Relaxed structures from a DFT study of these cases:
- C on O's site with added H near the interface of amorphous SiO2 on amorphous InGaZnO4 (model 2)
- C on O's site near the interface of amorphous SiO2 on amorphous InGaZnO4 (model 2)

They can include metastable forms and reference structures, such as a clean host or a free molecule. Learned potentials proposed many of the starting structures, and made any amorphous part.

A periodic cell (CGa20In20O149Si35Zn20, charge +2, net moment 2 μB), relaxed in r2SCAN:
245
Lattice="11 0 0 0 11 0 0 0 26.7144" pbc="T T T"
Zn 8.841 1.054 0.031
O 1.212 6.924 0.047
Zn 10.619 3.237 0.249
O 3.543 8.953 0.249
In 10.919 9.093 0.276
O 7.205 3.848 0.45
Zn 5.658 0.087 0.669
O 6.593 6.843 0.818
O 6.639 9.436 0.903
O 9.53 10.529 0.959
Ga 2.493 10.43 1.098
Zn 0.263 5.792 1.392
O 9.413 2.329 1.476
Zn 2.647 7.513 1.458
Zn 2.223 2.53 1.615
O 4.128 0.149 1.711
O 0.745 3.932 1.682
O 3.89 6.079 1.84
O 9.137 5.555 1.858
O 1.403 9.078 1.851
O 1.458 0.788 1.989
O 9.926 8.205 2.201
Zn 10.393 0.868 2.387
In 8.21 9.609 2.39
In 8.282 3.64 2.57
In 5.476 7.146 2.612
O 1.328 6.589 2.889
O 5.387 2.651 2.97
C 6.574 2.327 3.077
Ga 9.056 6.848 3.22
O 4.04 8.623 3.348
O 2.667 3.229 3.363
O 7.4 7.754 3.426
Ga 4.589 10.364 3.36
O 8.798 0.209 3.518
Ga 0.543 8.232 3.511
In 2.951 5.299 3.558
In 0.441 3.539 3.797
O 6.38 10.391 3.771
Zn 1.668 0.462 3.968
O 0.123 1.57 4.225
O 9.477 4.073 4.282
O 3.535 0.417 4.442
Ga 7.213 0.963 4.522
Zn 4.136 2.377 4.535
O 4.598 6.395 4.45
O 0.566 9.842 4.531
O 10.225 7.21 4.58
Zn 9.919 0.061 5.138
Ga 3.71 7.946 5.247
Zn 6.897 8.77 5.207
O 1.397 4.82 5.281
O 1.879 7.853 5.481
O 4.087 4.054 5.556
O 5.731 1.482 5.809
O 8.505 1.468 5.792
Ga 5.283 5.463 5.945
O 4.953 9.172 5.949
O 8.448 9.608 5.995
In 0.219 6.403 6.238
In 9.209 3.408 6.32
O 6.611 6.995 6.25
Ga 2.455 3.768 6.425
O 6.802 4.442 6.355
Ga 1.053 9.484 6.374
In 4.178 0.199 6.514
O 2.496 1.907 6.455
O 10.934 0.045 6.88
O 9.477 5.388 6.983
O 4.062 6.602 6.98
Zn 6.292 2.754 7.248
Ga 7.721 5.91 7.294
O 2.581 10.01 7.269
Ga 0.942 1.451 7.443
O 0.075 3.109 7.374
O 10.899 8.369 7.432
Zn 5.5 7.955 7.528
Ga 9.064 8.875 7.544
Zn 8.493 0.645 7.557
O 8.156 2.507 8.112
O 2.685 4.211 8.184
O 1.073 6.168 8.219
Ga 3.009 6.105 8.44
O 8.268 7.459 8.385
O 4.494 0.65 8.563
O 8.496 10.188 8.758
Zn 3.403 2.49 8.876
Zn 0.427 4.398 8.872
O 5.447 3.118 8.952
O 7.284 5.261 9.044
O 1.718 1.406 9.113
O 5.381 8.842 9.114
Ga 0.682 7.885 9.233
In 3.481 9.822 9.185
O 2.615 7.789 9.491
O 4.319 5.886 9.781
Ga 8.8 6.198 9.806
Ga 8.67 2.812 9.857
Ga 5.739 4.69 9.9
O 0.572 9.639 10.02
O 9.996 1.524 10.052
Zn 9.856 10.557 10.132
O 9.592 4.436 10.186
O 10.372 7.149 10.265
In 5.38 1.391 10.405
In 6.992 8.894 10.399
Ga 0.719 1.942 10.534
O 3.767 2.64 10.84
O 1.09 3.785 10.799
O 7.413 2.172 11.088
O 3.496 10.63 11.082
Ga 3.807 7.094 11.163
O 7.923 7.089 11.189
O 6.114 10.658 11.304
O 8.72 9.721 11.543
Ga 2.798 3.894 11.654
O 5.96 4.743 11.73
In 1.595 10.107 11.772
O 5.397 7.91 11.888
Zn 10.61 4.661 11.954
O 0.88 1.08 12.12
O 3.065 5.665 12.207
In 9.692 7.928 12.278
O 2.771 8.254 12.255
In 7.614 0.378 12.505
Zn 6.96 3.393 12.677
In 6.747 6.388 12.801
In 4.42 9.678 12.769
O 10.842 6.293 12.855
Zn 1.529 7.033 13.162
O 0.35 9.048 13.293
O 2.587 3.405 13.41
O 6.196 1.861 13.491
O 8.119 4.737 13.528
O 10.37 3.469 13.615
O 9.047 0.723 13.831
O 8.213 7.562 13.845
O 2.484 10.466 13.809
In 0.955 2.09 13.911
O 5.693 10.49 14.158
In 3.49 5.04 14.271
O 5.297 6.2 14.393
Si 1.174 9.834 14.496
Si 9.202 4.099 14.588
Si 5.644 0.998 14.766
O 0.207 0.052 14.998
O 2.205 6.483 15.062
Si 9.563 10.978 15.14
O 4.174 1.489 15.246
O 8.985 9.498 15.321
O 8.323 3.014 15.41
Si 8.196 8.102 15.371
O 4.052 8.217 15.616
O 1.66 2.443 15.743
Si 5.322 7.21 15.702
O 9.862 5.017 15.769
O 6.624 8.124 15.788
O 1.458 8.885 15.758
O 6.635 1.142 16.047
O 3.893 3.937 16.149
Si 2.548 7.739 16.052
Si 3.18 2.364 16.161
O 9.233 0.786 16.487
Si 8.024 1.851 16.486
O 8.9 7.249 16.526
O 5.113 6.182 16.937
Si 9.388 5.83 17.097
Si 4.654 4.713 17.42
O 2.558 7.478 17.629
O 3.169 1.885 17.692
O 5.902 3.839 17.868
O 8.191 5.071 17.88
O 8.014 2.419 17.99
O 10.525 6.131 18.205
O 0.747 0.72 18.476
Si 7.398 3.81 18.497
O 3.603 4.823 18.615
Si 2.028 1.713 18.821
Si 2.559 7.896 19.193
O 1.405 3.136 19.27
O 9.87 9.713 19.364
O 2.966 9.434 19.452
Si 10.86 10.998 19.642
Si 10.851 6.516 19.749
O 1.108 7.522 19.771
O 2.901 1.042 20.02
O 3.619 7.02 20.022
O 7.377 3.805 20.106
Si 3.785 5.428 20.115
O 9.905 1.07 20.426
O 0.151 5.119 20.533
O 9.7 7.366 20.535
O 5.268 5.221 20.634
Si 2.571 10.556 20.562
Si 1.278 3.957 20.656
Si 9.309 8.929 20.714
O 0.974 10.482 20.719
O 2.682 4.688 21.027
O 7.725 8.969 21.13
Si 6.477 4.421 21.298
O 0.988 2.852 21.802
Si 9.399 0.533 21.876
O 9.844 9.926 21.948
O 3.253 10.362 21.992
O 7.783 0.461 22.058
O 7.35 5.488 22.118
O 5.821 3.253 22.206
Si 7.281 9.93 22.387
O 5.697 9.768 22.523
O 10.049 1.488 23.002
Si 4.406 10.543 23.08
Si 0.476 2.233 23.181
O 4.851 1.065 23.37
O 9.554 4.902 23.364
Si 8.21 5.83 23.422
O 8.851 7.33 23.454
Si 5.25 2.611 23.55
O 7.895 9.651 23.896
O 1.445 1.168 23.961
O 3.871 3.307 24.132
O 0.457 3.449 24.256
O 0.869 6 24.32
Si 10.722 4.862 24.446
Si 8.893 8.539 24.52
O 3.867 9.899 24.473
O 6.387 2.84 24.693
O 7.358 5.584 24.747
O 3.096 7.332 24.924
O 10.332 8.971 25.048
Si 3.96 8.609 25.436
Si 1.985 6.287 25.455
O 5.548 8.23 25.461
Si 1.2 1.097 25.568
Si 3.389 3.428 25.662
O 2.684 4.863 25.908
O 8.166 8.004 25.947
O 10.708 1.563 25.988
O 10.123 4.889 25.993
O 2.309 2.255 26.217
O 1.533 10.652 26.21
Si 6.284 2.842 26.308
O 4.677 3.094 26.633
In 8.138 5.615 26.603
Si 6.673 8.161 26.59
O 6.848 1.332 26.696

A periodic cell (CGa20In20O149Si35Zn20, net moment 2 μB), relaxed in r2SCAN:
245
Lattice="11 0 0 0 11 0 0 0 26.7144" pbc="T T T"
O 1.19 7.019 0.015
Zn 8.807 1.163 0.207
O 3.549 9.029 0.232
In 10.944 9.136 0.229
O 7.274 3.852 0.332
Zn 10.526 3.349 0.395
O 6.695 6.814 0.743
Zn 5.699 0.116 0.761
O 6.691 9.466 0.853
O 9.546 10.575 0.974
Ga 2.492 10.51 1.097
Zn 0.343 5.927 1.396
Zn 2.191 2.607 1.595
O 9.374 2.438 1.665
O 0.786 4.036 1.719
Zn 2.995 7.732 1.702
O 4.141 0.127 1.752
O 9.311 5.59 1.799
O 1.396 9.164 1.791
O 4.032 6.084 1.853
O 1.491 0.864 2.019
O 9.995 8.211 2.155
Zn 10.382 0.884 2.444
In 8.215 9.531 2.37
In 5.992 5.982 2.624
In 8.095 3.827 2.727
O 5.435 2.397 2.875
O 1.442 6.732 2.87
C 6.646 2.136 3.13
Ga 9.143 6.827 3.208
O 2.689 3.301 3.335
O 7.517 7.708 3.405
Ga 0.549 8.336 3.402
O 3.657 8.75 3.413
Ga 4.597 10.307 3.39
In 2.918 5.365 3.47
O 8.909 0.03 3.587
In 0.397 3.563 3.804
O 6.399 10.28 3.753
Zn 1.765 0.477 3.99
O 0.203 1.581 4.248
Zn 4.137 2.438 4.322
O 9.494 4.157 4.353
O 3.668 0.514 4.481
Ga 7.338 0.847 4.493
O 4.487 6.343 4.522
O 0.734 9.821 4.55
O 10.33 7.234 4.553
Ga 3.661 7.964 5.126
Zn 6.893 8.677 5.112
Zn 10.041 0.125 5.199
O 1.471 4.774 5.298
O 8.636 1.474 5.719
O 4.286 3.789 5.717
O 1.937 7.763 5.76
Ga 5.3 5.403 5.945
O 4.918 9.11 5.911
O 8.291 9.667 6.088
O 6.115 1.08 6.199
In 0.255 6.38 6.231
O 6.627 6.959 6.207
In 9.155 3.392 6.366
Ga 2.547 3.689 6.4
O 6.873 4.409 6.358
Ga 1.12 9.419 6.418
In 4.225 0.181 6.539
O 2.47 1.841 6.505
O 0.01 10.946 6.893
O 9.503 5.39 7.046
O 4.2 6.387 7.155
Zn 7.875 0.504 7.314
Zn 6.227 2.79 7.272
Ga 7.733 5.925 7.28
O 2.628 10.016 7.318
O 10.991 3.034 7.436
Ga 0.908 1.412 7.471
Zn 5.45 7.914 7.464
O 10.864 8.348 7.468
Ga 9.054 8.914 7.555
O 8.081 2.419 8.105
O 2.606 4.13 8.185
O 1.074 6.146 8.259
O 8.258 7.484 8.402
Ga 2.99 6.016 8.475
O 4.464 0.65 8.626
Zn 0.433 4.354 8.827
O 8.37 10.212 8.765
Zn 3.348 2.433 8.901
O 5.395 3.126 8.986
O 7.221 5.3 9.034
O 5.381 8.798 9.077
O 1.656 1.363 9.162
Ga 0.659 7.846 9.24
In 3.505 9.784 9.203
O 2.608 7.765 9.538
Ga 8.633 2.769 9.806
Ga 8.767 6.183 9.8
Ga 5.701 4.7 9.905
O 4.172 5.753 9.914
O 0.516 9.598 10.038
Zn 9.839 10.586 10.016
O 9.952 1.524 10.161
O 9.513 4.412 10.198
O 10.36 7.092 10.29
In 7.061 8.948 10.254
In 5.354 1.394 10.43
Ga 0.682 1.953 10.571
O 1.056 3.795 10.821
O 3.709 2.6 10.878
O 7.381 2.168 11.087
O 3.471 10.597 11.101
Ga 3.713 7.092 11.183
O 7.886 7.124 11.166
O 6.111 10.629 11.295
O 8.747 9.738 11.504
Ga 2.776 3.907 11.654
O 5.946 4.737 11.742
In 1.558 10.098 11.769
Zn 10.556 4.679 11.925
O 5.307 7.873 11.901
O 0.87 1.074 12.147
In 9.662 7.939 12.248
O 2.97 5.674 12.266
O 2.693 8.253 12.298
In 7.657 0.39 12.421
Zn 6.95 3.389 12.676
In 6.701 6.417 12.762
In 4.409 9.656 12.755
O 10.765 6.285 12.895
Zn 1.459 7.015 13.177
O 0.296 9.057 13.315
O 2.593 3.392 13.424
O 6.198 1.829 13.473
O 8.098 4.741 13.539
O 10.356 3.459 13.618
O 8.165 7.585 13.828
O 2.448 10.474 13.824
O 8.998 0.71 13.851
In 0.956 2.093 13.917
O 5.624 10.463 14.189
In 3.465 5.048 14.272
O 5.284 6.191 14.406
Si 1.141 9.837 14.499
Si 9.188 4.096 14.579
Si 5.629 0.981 14.744
O 0.178 0.052 15.022
O 2.168 6.469 15.091
Si 9.536 10.97 15.148
O 4.171 1.516 15.231
O 8.306 3.019 15.417
Si 8.165 8.101 15.358
O 8.964 9.489 15.352
O 4.026 8.209 15.617
Si 5.302 7.211 15.699
O 1.649 2.445 15.761
O 9.861 4.999 15.771
O 6.599 8.13 15.801
O 1.432 8.886 15.765
O 6.612 1.137 16.038
Si 2.52 7.738 16.051
Si 3.177 2.373 16.152
O 3.876 3.952 16.158
O 9.205 0.782 16.497
Si 7.998 1.846 16.476
O 8.868 7.227 16.503
O 5.105 6.195 16.95
Si 9.376 5.822 17.083
Si 4.641 4.726 17.419
O 2.545 7.481 17.632
O 3.184 1.885 17.685
O 5.887 3.847 17.866
O 8.187 5.061 17.879
O 7.981 2.409 17.986
O 10.511 6.143 18.192
O 0.752 0.733 18.452
Si 7.383 3.807 18.491
O 3.597 4.84 18.62
Si 2.034 1.721 18.805
O 1.419 3.151 19.244
Si 2.543 7.909 19.188
O 9.865 9.726 19.329
O 2.957 9.447 19.437
Si 10.852 0.013 19.61
Si 10.84 6.528 19.735
O 1.087 7.546 19.761
O 2.895 1.047 20.012
O 3.593 7.036 20.033
O 7.362 3.809 20.098
Si 3.786 5.447 20.117
O 9.9 1.092 20.383
O 0.166 5.13 20.508
O 9.685 7.382 20.509
Si 1.287 3.96 20.64
O 5.283 5.275 20.612
Si 2.556 10.563 20.553
Si 9.296 8.95 20.686
O 0.959 10.491 20.688
O 2.692 4.687 21.025
O 7.71 9.004 21.08
Si 6.483 4.462 21.29
Si 9.389 0.565 21.838
O 0.994 2.831 21.758
O 9.831 9.957 21.907
O 7.772 0.497 21.992
O 3.215 10.345 21.986
O 7.388 5.52 22.077
O 5.788 3.312 22.184
Si 7.265 9.97 22.341
O 5.678 9.826 22.453
O 10.036 1.524 22.957
Si 4.387 10.573 23.055
Si 0.471 2.255 23.16
O 4.779 1.119 23.272
O 9.62 4.981 23.296
Si 8.258 5.881 23.381
O 8.859 7.399 23.397
Si 5.211 2.647 23.52
O 7.877 9.695 23.836
O 1.401 1.198 23.983
O 3.854 3.363 24.116
O 0.488 3.494 24.187
O 0.909 6.041 24.296
Si 10.764 4.904 24.411
Si 8.89 8.601 24.485
O 3.907 9.937 24.461
O 6.367 2.81 24.64
O 7.424 5.601 24.7
O 3.096 7.401 24.899
O 10.327 9.062 24.993
Si 3.98 8.649 25.441
Si 1.986 6.371 25.469
O 5.552 8.232 25.465
Si 1.17 1.204 25.603
Si 3.399 3.511 25.658
O 2.705 4.946 25.909
O 10.153 4.898 25.936
O 8.176 8.058 25.889
O 10.704 1.702 26.065
O 2.318 2.343 26.209
O 1.529 10.756 26.213
Si 6.3 2.862 26.261
O 4.703 3.174 26.598
In 8.222 5.633 26.57
Si 6.693 8.167 26.588
O 6.83 1.356 26.683

A periodic cell (CGa20In20O149Si35Zn20, charge +1, net moment 1 μB), relaxed in r2SCAN:
245
Lattice="11 0 0 0 11 0 0 0 26.7144" pbc="T T T"
O 1.191 7.021 0.018
O 6.785 1.356 0.119
Zn 8.789 1.144 0.175
O 3.594 9.055 0.236
In 10.941 9.136 0.229
Zn 10.502 3.33 0.372
O 7.241 3.863 0.364
Zn 5.61 10.991 0.647
O 6.686 6.787 0.722
O 6.697 9.436 0.824
O 9.54 10.585 0.979
Ga 2.482 10.515 1.089
Zn 0.349 5.907 1.378
O 9.311 2.438 1.644
Zn 2.172 2.603 1.57
O 4.123 0.177 1.748
O 0.747 4.013 1.708
Zn 2.983 7.722 1.685
O 9.302 5.615 1.778
O 1.407 9.154 1.787
O 4.026 6.074 1.854
O 1.469 0.86 2.006
O 9.986 8.238 2.156
Zn 10.357 0.912 2.431
In 8.204 9.557 2.357
In 5.982 6.043 2.62
In 8.123 3.903 2.672
O 1.438 6.714 2.859
O 5.463 2.436 3.102
Ga 9.135 6.856 3.185
O 2.684 3.306 3.3
C 6.604 2.308 3.424
O 7.492 7.723 3.385
Ga 0.552 8.317 3.401
O 3.672 8.736 3.395
Ga 4.579 10.307 3.364
In 2.928 5.369 3.496
O 8.862 0.076 3.581
O 6.382 10.335 3.702
In 0.397 3.569 3.796
Zn 1.724 0.428 3.953
O 0.194 1.583 4.224
O 9.482 4.13 4.335
O 3.627 0.449 4.501
Zn 3.881 2.367 4.492
O 4.526 6.362 4.493
O 10.315 7.23 4.537
O 0.691 9.816 4.535
Ga 7.338 0.754 4.623
Ga 3.673 7.965 5.126
Zn 6.893 8.646 5.113
Zn 10.051 0.121 5.179
O 1.449 4.805 5.276
O 4.205 3.862 5.674
O 1.928 7.784 5.706
O 8.663 1.463 5.765
Ga 5.283 5.412 5.945
O 4.954 9.104 5.889
O 8.29 9.667 6.045
O 6.131 1.075 6.213
In 0.24 6.405 6.229
O 6.62 6.944 6.21
O 6.842 4.395 6.339
In 9.199 3.393 6.364
Ga 2.488 3.759 6.447
Ga 1.124 9.43 6.408
O 2.494 1.895 6.452
In 4.269 0.129 6.56
O 0.042 10.973 6.867
O 9.497 5.388 7.016
O 4.157 6.437 7.105
Zn 6.261 2.793 7.303
Ga 7.73 5.906 7.274
O 2.645 10.002 7.306
Zn 7.963 0.555 7.405
Ga 0.945 1.433 7.445
O 0.062 3.081 7.397
O 10.859 8.367 7.444
Zn 5.461 7.908 7.476
Ga 9.035 8.913 7.534
O 8.114 2.46 8.116
O 2.628 4.17 8.221
O 1.068 6.163 8.239
O 8.256 7.474 8.374
Ga 2.994 6.064 8.479
O 4.471 0.659 8.622
O 8.39 10.207 8.755
Zn 3.376 2.458 8.902
Zn 0.423 4.382 8.863
O 5.406 3.132 8.992
O 7.243 5.284 9.025
O 1.689 1.383 9.132
O 5.386 8.832 9.06
Ga 0.656 7.867 9.23
In 3.496 9.797 9.216
O 2.602 7.775 9.528
Ga 8.654 2.781 9.833
Ga 8.774 6.195 9.791
Ga 5.718 4.708 9.911
O 4.232 5.818 9.876
O 0.531 9.619 10.024
Zn 9.835 10.581 10.04
O 9.98 1.526 10.114
O 9.547 4.425 10.182
O 10.355 7.119 10.273
In 7.025 8.933 10.301
In 5.359 1.398 10.445
Ga 0.707 1.943 10.554
O 1.065 3.788 10.818
O 3.721 2.61 10.877
O 7.399 2.167 11.092
O 3.472 10.606 11.109
Ga 3.743 7.092 11.192
O 7.889 7.113 11.163
O 6.107 10.639 11.297
O 8.734 9.733 11.505
Ga 2.775 3.898 11.666
O 5.959 4.738 11.741
In 1.559 10.094 11.774
Zn 10.569 4.668 11.938
O 5.338 7.896 11.891
O 0.877 1.074 12.136
O 3.002 5.666 12.252
In 9.666 7.937 12.251
O 2.714 8.248 12.292
In 7.636 0.377 12.456
Zn 6.961 3.391 12.683
In 6.714 6.411 12.775
In 4.4 9.659 12.777
O 10.784 6.289 12.873
Zn 1.476 7.015 13.181
O 0.309 9.052 13.308
O 2.582 3.394 13.428
O 6.191 1.841 13.473
O 8.108 4.744 13.535
O 10.359 3.46 13.615
O 9.015 0.709 13.842
O 8.176 7.584 13.826
O 2.458 10.463 13.824
In 0.95 2.086 13.919
O 5.655 10.473 14.174
In 3.47 5.041 14.28
O 5.283 6.196 14.396
Si 1.148 9.831 14.502
Si 9.194 4.097 14.583
Si 5.633 0.988 14.749
O 0.186 0.05 15.013
O 2.174 6.47 15.084
Si 9.543 10.969 15.146
O 4.168 1.502 15.231
O 8.97 9.488 15.343
O 8.311 3.016 15.411
Si 8.169 8.1 15.358
O 4.027 8.211 15.611
Si 5.302 7.211 15.697
O 1.65 2.435 15.759
O 9.865 5.001 15.77
O 6.6 8.129 15.79
O 1.431 8.879 15.766
O 6.618 1.141 16.037
Si 2.524 7.734 16.054
Si 3.177 2.363 16.155
O 3.881 3.94 16.155
O 9.213 0.781 16.491
Si 8.007 1.847 16.477
O 8.866 7.225 16.503
O 5.1 6.189 16.94
Si 9.382 5.823 17.087
Si 4.647 4.717 17.417
O 2.55 7.476 17.633
O 3.184 1.874 17.686
O 5.901 3.846 17.854
O 8.201 5.059 17.889
O 7.995 2.408 17.985
O 10.522 6.152 18.185
O 0.749 0.724 18.451
Si 7.391 3.803 18.492
O 3.606 4.824 18.62
Si 2.032 1.711 18.805
O 1.415 3.142 19.239
Si 2.554 7.896 19.193
O 9.859 9.721 19.33
O 2.961 9.436 19.446
Si 10.848 0.005 19.609
Si 10.844 6.523 19.734
O 1.102 7.526 19.773
O 2.89 1.038 20.015
O 3.613 7.023 20.025
O 7.358 3.789 20.099
Si 3.784 5.432 20.119
O 9.897 1.084 20.386
O 0.149 5.117 20.502
O 9.691 7.378 20.51
Si 1.276 3.954 20.631
O 5.268 5.235 20.639
Si 2.551 10.553 20.555
Si 9.295 8.942 20.684
O 0.953 10.48 20.689
O 2.676 4.687 21.02
O 7.708 8.99 21.082
Si 6.497 4.455 21.294
Si 9.385 0.556 21.839
O 0.986 2.828 21.755
O 9.825 9.947 21.913
O 7.768 0.486 22.003
O 7.413 5.542 22.033
O 3.203 10.341 21.995
O 5.859 3.32 22.25
Si 7.261 9.957 22.337
O 5.673 9.819 22.451
O 10.029 1.517 22.962
Si 4.386 10.575 23.046
Si 0.464 2.247 23.151
O 4.78 1.121 23.262
O 9.625 4.961 23.283
Si 8.27 5.872 23.349
O 8.889 7.382 23.396
Si 5.235 2.633 23.548
O 7.863 9.67 23.84
O 1.393 1.188 23.976
O 3.883 3.363 24.142
O 0.491 3.48 24.194
O 0.903 6.037 24.299
Si 10.765 4.891 24.4
Si 8.896 8.589 24.474
O 3.921 9.952 24.47
O 6.362 2.732 24.711
O 7.413 5.573 24.654
O 3.084 7.413 24.91
O 10.318 9.076 25.002
O 5.552 8.212 25.445
Si 3.985 8.653 25.432
Si 1.98 6.37 25.467
Si 1.158 1.194 25.591
Si 3.391 3.51 25.669
O 2.698 4.946 25.915
O 10.145 4.887 25.928
O 8.183 8.017 25.876
O 10.688 1.68 26.065
O 2.301 2.339 26.205
O 1.522 10.746 26.208
Si 6.267 2.841 26.324
In 8.21 5.619 26.517
O 4.672 3.17 26.647
Si 6.697 8.135 26.56

A periodic cell (CGa20In20O149Si35Zn20, charge +2), relaxed in r2SCAN:
245
Lattice="11 0 0 0 11 0 0 0 26.7144" pbc="T T T"
O 1.214 6.938 0.047
Zn 8.833 1.088 0.053
O 6.824 1.343 0.077
O 3.561 8.984 0.248
Zn 10.621 3.254 0.252
In 10.913 9.117 0.286
O 7.215 3.857 0.41
Zn 5.623 0.037 0.638
O 6.6 6.829 0.809
O 6.638 9.421 0.898
O 9.516 10.549 0.955
Ga 2.488 10.45 1.104
Zn 0.273 5.806 1.393
O 9.415 2.362 1.489
Zn 2.655 7.531 1.456
Zn 2.217 2.535 1.606
O 4.121 0.176 1.722
O 0.756 3.946 1.685
O 9.175 5.601 1.835
O 3.894 6.091 1.821
O 1.413 9.089 1.853
O 1.446 0.801 1.994
O 9.934 8.245 2.211
Zn 10.379 0.896 2.4
In 8.203 9.632 2.393
In 8.314 3.731 2.572
In 5.486 7.14 2.603
O 1.341 6.6 2.888
O 5.478 2.873 3.143
Ga 9.072 6.879 3.212
O 4.05 8.616 3.34
C 6.643 2.598 3.393
O 2.682 3.227 3.354
O 7.403 7.759 3.42
Ga 4.588 10.361 3.361
O 8.793 0.232 3.514
In 2.962 5.297 3.534
Ga 0.561 8.239 3.523
In 0.464 3.543 3.805
O 6.38 10.412 3.752
Zn 1.659 0.461 3.97
O 0.125 1.58 4.239
O 9.537 4.122 4.308
O 4.603 6.379 4.44
O 3.525 0.396 4.452
Ga 7.192 0.995 4.526
Zn 4.104 2.342 4.544
O 0.563 9.85 4.535
O 10.235 7.221 4.58
Zn 9.907 0.062 5.141
Ga 3.713 7.933 5.241
Zn 6.893 8.773 5.202
O 1.429 4.828 5.282
O 1.88 7.858 5.465
O 4.108 4.026 5.574
O 8.508 1.467 5.8
O 5.721 1.448 5.863
Ga 5.29 5.448 5.936
O 4.958 9.159 5.939
O 8.451 9.597 5.982
In 0.221 6.394 6.23
O 6.609 6.98 6.243
In 9.217 3.411 6.316
O 6.819 4.426 6.338
Ga 2.472 3.769 6.431
Ga 1.051 9.486 6.375
In 4.175 0.18 6.531
O 2.494 1.905 6.451
O 10.937 0.043 6.879
O 9.483 5.389 7.001
O 4.061 6.591 6.97
Zn 6.286 2.751 7.257
Ga 7.724 5.905 7.288
O 2.584 9.99 7.276
Ga 0.938 1.454 7.438
O 0.076 3.112 7.375
O 10.899 8.364 7.428
Zn 5.501 7.942 7.524
Ga 9.063 8.873 7.536
Zn 8.479 0.653 7.562
O 8.155 2.514 8.117
O 2.685 4.206 8.194
O 1.077 6.167 8.211
Ga 3.011 6.102 8.438
O 8.259 7.462 8.381
O 4.479 0.642 8.583
O 8.495 10.189 8.749
Zn 3.399 2.481 8.881
Zn 0.428 4.397 8.871
O 5.443 3.113 8.96
O 7.278 5.26 9.035
O 1.71 1.403 9.11
O 5.38 8.837 9.105
Ga 0.68 7.879 9.227
In 3.477 9.811 9.197
O 2.614 7.78 9.494
O 4.322 5.886 9.778
Ga 8.796 6.194 9.799
Ga 8.667 2.809 9.86
Ga 5.738 4.686 9.9
O 0.572 9.633 10.018
O 9.991 1.518 10.056
Zn 9.856 10.551 10.123
O 9.584 4.434 10.189
O 10.368 7.143 10.257
In 5.374 1.384 10.415
In 6.987 8.887 10.394
Ga 0.714 1.935 10.534
O 3.759 2.63 10.846
O 1.083 3.78 10.797
O 7.41 2.165 11.091
O 3.493 10.621 11.093
Ga 3.803 7.086 11.164
O 7.919 7.082 11.184
O 6.113 10.648 11.304
O 8.719 9.714 11.534
Ga 2.789 3.886 11.654
O 5.96 4.736 11.728
In 1.589 10.099 11.775
O 5.392 7.903 11.886
Zn 10.601 4.654 11.954
O 0.877 1.074 12.12
O 3.062 5.656 12.205
In 9.688 7.922 12.272
O 2.766 8.244 12.258
In 7.616 0.371 12.5
Zn 6.956 3.386 12.679
In 6.744 6.382 12.798
In 4.415 9.666 12.776
O 10.836 6.287 12.851
Zn 1.523 7.023 13.16
O 0.343 9.042 13.292
O 2.577 3.399 13.411
O 6.192 1.85 13.488
O 8.115 4.73 13.529
O 10.365 3.462 13.614
O 9.045 0.715 13.83
O 8.208 7.557 13.84
O 2.478 10.455 13.812
In 0.949 2.082 13.912
O 5.688 10.479 14.162
In 3.486 5.03 14.27
O 5.293 6.191 14.39
Si 1.167 9.824 14.498
Si 9.198 4.092 14.588
Si 5.64 0.989 14.764
O 0.202 0.043 15.001
O 2.199 6.471 15.057
Si 9.558 10.97 15.14
O 4.17 1.483 15.242
O 8.978 9.49 15.32
O 8.319 3.006 15.409
Si 8.19 8.095 15.367
O 4.045 8.207 15.611
O 1.655 2.433 15.744
Si 5.316 7.201 15.698
O 9.859 5.008 15.768
O 6.617 8.116 15.784
O 1.45 8.873 15.758
O 6.63 1.136 16.046
Si 2.541 7.726 16.048
O 3.888 3.929 16.148
Si 3.177 2.355 16.16
O 9.228 0.779 16.486
Si 8.02 1.843 16.484
O 8.893 7.24 16.522
O 5.109 6.173 16.934
Si 9.383 5.823 17.095
Si 4.651 4.704 17.417
O 2.554 7.46 17.624
O 3.169 1.874 17.69
O 5.901 3.83 17.861
O 8.187 5.064 17.878
O 8.012 2.411 17.988
O 10.52 6.128 18.202
O 0.744 0.714 18.473
Si 7.394 3.802 18.494
O 3.604 4.813 18.615
Si 2.027 1.703 18.819
Si 2.557 7.885 19.186
O 1.408 3.129 19.264
O 2.961 9.426 19.436
O 9.863 9.709 19.361
Si 10.855 10.992 19.637
Si 10.848 6.509 19.747
O 1.107 7.512 19.769
O 2.897 1.029 20.019
O 3.62 7.014 20.016
O 7.37 3.795 20.102
Si 3.784 5.423 20.114
O 9.905 1.066 20.424
O 0.147 5.109 20.526
O 9.701 7.362 20.535
Si 1.276 3.951 20.649
O 5.264 5.214 20.639
Si 2.566 10.541 20.553
Si 9.307 8.925 20.714
O 0.969 10.468 20.71
O 2.678 4.685 21.024
O 7.724 8.964 21.131
Si 6.486 4.428 21.297
O 0.989 2.842 21.793
Si 9.399 0.531 21.875
O 9.842 9.923 21.948
O 3.245 10.329 21.982
O 7.783 0.459 22.057
O 7.372 5.509 22.084
O 5.846 3.272 22.231
Si 7.282 9.928 22.387
O 5.697 9.768 22.52
O 10.049 1.488 22.999
Si 4.399 10.541 23.063
Si 0.476 2.233 23.176
O 4.822 1.074 23.319
O 9.567 4.908 23.344
Si 8.224 5.838 23.397
O 8.87 7.336 23.448
Si 5.248 2.604 23.55
O 7.893 9.647 23.896
O 1.443 1.169 23.962
O 3.881 3.313 24.139
O 0.467 3.456 24.243
O 0.873 6.011 24.315
Si 10.73 4.868 24.432
Si 8.9 8.542 24.518
O 3.877 9.914 24.471
O 6.378 2.766 24.71
O 7.358 5.58 24.71
O 3.092 7.351 24.927
O 10.332 8.982 25.056
Si 3.965 8.623 25.434
Si 1.984 6.301 25.454
O 5.549 8.228 25.457
Si 1.194 1.108 25.569
Si 3.389 3.441 25.665
O 2.684 4.876 25.903
O 8.168 7.991 25.939
O 10.705 1.58 25.989
O 10.126 4.894 25.976
O 2.307 2.266 26.215
O 1.529 10.665 26.215
Si 6.274 2.837 26.324
O 4.67 3.111 26.647
In 8.143 5.614 26.568
Si 6.676 8.148 26.583
